Calculated properties

We ran HSE06 hybrid DFT on Mg on Hf's site next to Si on Hf's site in HfO2 (space group Pca21) (charge -3, spin 1/2, about C1 symmetry, nucleus: O with 3 Hf at 2.07 to 2.14 Å, 2.72 Å from the atom with the most spin) (remark: the electron may be partly the host's own) and found that its net p spin on the atom (in its PAW sphere) is 0.017 electrons.